InGaZnO₄ in a low-density amorphous state at 5.24 g/cm³, O atom (bonded to 1 Ga and 2 Zn; to 1 In, 1 Ga and 1 Zn without the defect; 1.63 Å from the defect) at an O vacancy (charge +2; the missing O was bonded to 1 In, 2 Ga and 1 Zn; nearest metals Ga at 1.9 Å, Ga at 2.0 Å, Zn at 2.1 Å, In at 2.5 Å and Zn at 3.7 Å) | r²SCAN (remark: not checked against measurements; a learned potential made the glass; includes a lasting rearrangement of the glass; without the cell's charged background, about 0.2 eV higher per unit of positive charge; with the core hole its sign may differ) | initial-state contribution to the O 1s binding energy shift from the average over O atoms in the defect-free film: -0.01 eV | initial-state chemical shift of the O 1s XPS binding energy from the same atom's defect-free value: 0.67 eV
quartz (SiO₂) [#154], oxygen interstitial (Oᵢ), charge +1, spin 1/2, about C1 symmetry, nucleus: Si with 4 O at 1.57 to 1.78 Å, 1.78 Å from the atom with the most spin | HSE06 (remark: the isotropic part lacks core polarization) | Si-29 contact hyperfine constant: 11.8 MHz | anisotropic ²⁹Si hyperfine constant b (A∥ = a + 2b): -0.73 MHz